DFT results

r2SCAN+rVV10 predicts that ScUBr<sub>6</sub> in C2/m has a valence band DOS mass of 27 m_0, an effective valence band density of states (300 K) of 3.5e+21 cm⁻³ and a valence-band separation E<sub>v1</sub> − E<sub>v2</sub> within the VBM spin channel of 0.00 eV.

r2SCAN+rVV10 gives FeGeOSe in Pca2<sub>1</sub> a valence band DOS mass of 2.9 m_0, an effective valence band density of states (300 K) of 1.3e+20 cm⁻³ and a valence-band separation E<sub>v1</sub> − E<sub>v2</sub> within the VBM spin channel of 0.00 eV.

r2SCAN+rVV10 predicts that ZrTeS<sub>4</sub> in C2/m has a valence band DOS mass of 0.36 m_0, an effective valence band density of states (300 K) of 5.5e+18 cm⁻³ and a splitting of the top two valence bands of 0.99 eV.

r2SCAN+rVV10 gives BiS<sub>2</sub> in C2/m a valence band DOS mass of 0.99 m_0, an effective valence band density of states (300 K) of 2.5e+19 cm⁻³ and a splitting of the top two valence bands of 0.02 eV.

r2SCAN+rVV10 predicts that Cd<sub>2</sub>P<sub>2</sub>Se<sub>6</sub> in C2/m has a valence band DOS mass of 1.6 m_0, an effective valence band density of states (300 K) of 5e+19 cm⁻³ and a splitting of the top two valence bands of 0.27 eV.

r2SCAN+rVV10 gives GdPSeS<sub>3</sub> in P-1 a valence band DOS mass of 1.9 m_0, an effective valence band density of states (300 K) of 6.4e+19 cm⁻³ and a valence-band separation E<sub>v1</sub> − E<sub>v2</sub> within the VBM spin channel of 0.15 eV.

r2SCAN+rVV10 predicts that Bi<sub>2</sub>Te<sub>3</sub> in C2/m has a valence band DOS mass of 0.71 m_0, an effective valence band density of states (300 K) of 1.5e+19 cm⁻³ and a splitting of the top two valence bands of 0.13 eV.

r2SCAN+rVV10 gives Tl2IrI2Br4 in C2/m, no. 12 a valence band DOS mass of 2.8 m_0, an effective valence band density of states (300 K) of 1.2e+20 cm⁻³ and a valence-band separation E<sub>v1</sub> − E<sub>v2</sub> within the VBM spin channel of 0.00 eV.

r2SCAN+rVV10 predicts that ThI3Cl in C2/m, no. 12 has a valence band DOS mass of 2.1 m_0, an effective valence band density of states (300 K) of 7.7e+19 cm⁻³ and a splitting of the top two valence bands of 0.07 eV.

r2SCAN+rVV10 gives PtSe2F in P-1 a valence band DOS mass of 1.4 m_0, an effective valence band density of states (300 K) of 4.1e+19 cm⁻³ and a splitting of the top two valence bands of 0.33 eV.

r2SCAN+rVV10 gives UO<sub>2</sub>At in Cmcm a valence band DOS mass of 2.3 m_0, an effective valence band density of states (300 K) of 8.5e+19 cm⁻³ and a valence-band separation E<sub>v1</sub> − E<sub>v2</sub> within the VBM spin channel of 0.02 eV.

r2SCAN+rVV10 gives NiBSe3 in C2/m a valence band DOS mass of 1.4 m_0, an effective valence band density of states (300 K) of 4.1e+19 cm⁻³ and a splitting of the top two valence bands of 0.00 eV.

r2SCAN+rVV10 gives KBiSnS<sub>3</sub> in P2<sub>1</sub>/m a valence band DOS mass of 3.1 m_0, an effective valence band density of states (300 K) of 1.3e+20 cm⁻³ and a splitting of the top two valence bands of 0.09 eV.

r2SCAN+rVV10 gives CdGeI<sub>4</sub> in C2/m a valence band DOS mass of 2.8 m_0, an effective valence band density of states (300 K) of 1.2e+20 cm⁻³ and a splitting of the top two valence bands of 0.51 eV.

r2SCAN+rVV10 predicts that CuHPO3·2H2O in P21/c has a valence band DOS mass of 12 m_0, an effective valence band density of states (300 K) of 1e+21 cm⁻³ and a valence-band separation E<sub>v1</sub> − E<sub>v2</sub> within the VBM spin channel of 0.00 eV.

r2SCAN+U+rVV10 gives MnRe2O8 in C2/m a valence band DOS mass of 7.1 m_0, an effective valence band density of states (300 K) of 4.7e+20 cm⁻³ and a valence-band separation E<sub>v1</sub> − E<sub>v2</sub> within the VBM spin channel of 0.03 eV.

r2SCAN+rVV10 gives (H<sub>3</sub>O)UO<sub>2</sub>(HSeO<sub>3</sub>)(SeO<sub>4</sub>) in P2<sub>1</sub>/c a valence band DOS mass of 8.0 m_0, an effective valence band density of states (300 K) of 5.7e+20 cm⁻³ and a splitting of the top two valence bands of 0.00 eV.

r2SCAN+rVV10 gives (NH<sub>4</sub>)<sub>2</sub>Mg<sub>3</sub>(HPO<sub>4</sub>)<sub>4</sub>·8H<sub>2</sub>O in P-1 a valence band DOS mass of 17 m_0, an effective valence band density of states (300 K) of 1.7e+21 cm⁻³ and a splitting of the top two valence bands of 0.00 eV.

r2SCAN+rVV10 gives RbNbOBr4 in C2 a valence band DOS mass of 17 m_0, an effective valence band density of states (300 K) of 1.8e+21 cm⁻³ and a splitting of the top two valence bands of 0.00 eV.

r2SCAN+rVV10 predicts that CdSb<sub>6</sub>S<sub>8</sub>I<sub>4</sub> in P-1 has a valence band DOS mass of 1.7 m_0, an effective valence band density of states (300 K) of 5.4e+19 cm⁻³ and a splitting of the top two valence bands of 0.06 eV.

r2SCAN+U+rVV10 predicts that CoO2 in C2/m has a valence band DOS mass of 4.1 m_0, an effective valence band density of states (300 K) of 2.1e+20 cm⁻³ and a valence-band separation E<sub>v1</sub> − E<sub>v2</sub> within the VBM spin channel of 0.14 eV.

r2SCAN+rVV10 gives AlCrSe<sub>3</sub> in P2<sub>1</sub>/m a valence band DOS mass of 2.2 m_0, an effective valence band density of states (300 K) of 8.5e+19 cm⁻³ and a valence-band separation E<sub>v1</sub> − E<sub>v2</sub> within the VBM spin channel of 0.06 eV.

r2SCAN+U+rVV10 predicts that AgCoCl4 in P2/c has a valence band DOS mass of 3.5 m_0, an effective valence band density of states (300 K) of 1.7e+20 cm⁻³ and a valence-band separation E<sub>v1</sub> − E<sub>v2</sub> within the VBM spin channel of 0.09 eV.

r2SCAN+rVV10 gives Sn<sub>2</sub>SeS in Pmc2<sub>1</sub> a valence band DOS mass of 0.53 m_0, an effective valence band density of states (300 K) of 9.7e+18 cm⁻³ and a splitting of the top two valence bands of 0.28 eV.

r2SCAN+rVV10 gives CuSbS<sub>2</sub> in P-1 a valence band DOS mass of 1.7 m_0, an effective valence band density of states (300 K) of 5.8e+19 cm⁻³ and a splitting of the top two valence bands of 0.41 eV.

r2SCAN+rVV10 gives Sn<sub>3</sub>S<sub>2</sub>Br<sub>2</sub> in C2/m a valence band DOS mass of 0.82 m_0, an effective valence band density of states (300 K) of 1.9e+19 cm⁻³ and a splitting of the top two valence bands of 0.59 eV.

r2SCAN+rVV10 predicts that PdPtCl<sub>6</sub> in C2/m has a valence band DOS mass of 3.9 m_0, an effective valence band density of states (300 K) of 1.9e+20 cm⁻³ and a splitting of the top two valence bands of 0.42 eV.

r2SCAN+rVV10 gives TlHgO in C2/m a valence band DOS mass of 1.7 m_0, an effective valence band density of states (300 K) of 5.7e+19 cm⁻³ and a splitting of the top two valence bands of 1.50 eV.

r2SCAN+rVV10 gives Nd2MoTe3O12 in Pnma a valence band DOS mass of 5.0 m_0, an effective valence band density of states (300 K) of 2.8e+20 cm⁻³ and a splitting of the top two valence bands of 0.00 eV.

r2SCAN+rVV10 predicts that ZnBrCl in Cmc2<sub>1</sub> has a valence band DOS mass of 2.0 m_0, an effective valence band density of states (300 K) of 7e+19 cm⁻³ and a splitting of the top two valence bands of 0.01 eV.

r2SCAN+rVV10 gives TlGeON in Pca2<sub>1</sub> a valence band DOS mass of 7.7 m_0, an effective valence band density of states (300 K) of 5.4e+20 cm⁻³ and a splitting of the top two valence bands of 0.00 eV.

r2SCAN+U+rVV10 predicts that CoOs2F12 in P-1 has a valence band DOS mass of 11 m_0, an effective valence band density of states (300 K) of 9.8e+20 cm⁻³ and a valence-band separation E<sub>v1</sub> − E<sub>v2</sub> within the VBM spin channel of 0.00 eV.